First-principles data

- monoclinic ordered In0.875Al0.125As0.25Sb0.75 (space group Pm): r²SCAN mean In-site bond distance (CN = 4) 2.789 angstrom
- monoclinic InKS2 (space group C2): r²SCAN mean In-site bond distance (CN = 4) 2.480 angstrom